Calculated properties

MgB2N2(10-17) (#166) by DFT-r2SCAN → surface energy 0.60 J/m2
YGd2H3O3(051) (#44) by DFT-r2SCAN → surface energy 1.00 J/m2
Ba2C3 (I-43d), (321) surface by DFT-r2SCAN (remark: perhaps lowered by a distortion) → surface energy 0.55 J/m2
BaS8 (#15) by DFT-HSE06 → calculated band gap 2.56 eV
GaSiCN (#156) by DFT-r2SCAN → density 4.78 g/cm³, energy above competing phases 85 meV/atom, cohesive energy 5.49 eV/atom
BiPbTe4 (#166), temperature: 600, bands: hse06, carriers: holes, doping: 19 by AMSET without the carriers' screening of phonons (r²SCAN's bands fitted to HSE06's, with spin-orbit coupling) → Seebeck coefficient with 10¹⁹ holes per cm³ at 600 K by AMSET 105 μV/K, peak power factor with holes at 600 K by AMSET 5.9 μW/(cm K²), peak power factor with holes at 600 K by AMSET along the best axis 7.4 μW/(cm K²), ratio of the best axis's peak power factor with holes at 600 K by AMSET to the worst axis's at that doping 2.7, peak figure of merit with holes at 600 K for an assumed lattice 0.23
Co2FeSi6 (#63) by DFT-r2SCAN → calculated band gap 0.00 eV
Tl2Se (#166) by r²SCAN+rVV10 → bulk modulus 22 GPa
BeAg2GeTe4 (#82), temperature: 900, bands: hse06, carriers: holes, doping: 19 by r²SCAN's bands fitted to HSE06's (with spin-orbit coupling) → band gap of the bands used, in HSE06 with spin-orbit coupling 0.85 eV
SrNiH3 (P63/mmc), (11-20) surface, no spin by DFT-r2SCAN → surface energy 0.86 J/m2
Si (Ia-3), (110) surface by DFT-r2SCAN (remark: perhaps lowered by a distortion) → surface energy 1.17 J/m2; vs experiment: Si (Fd-3m): surface energy 1.81 J/m² (single crystal, (110) face, double cantilever beam)
SnTiO4 (#35) by DFT-r2SCAN → electronic permittivity 5.06, lowest optical vibration at Γ 133 cm⁻¹, highest vibration at Γ, with the longitudinal shift 804 cm⁻¹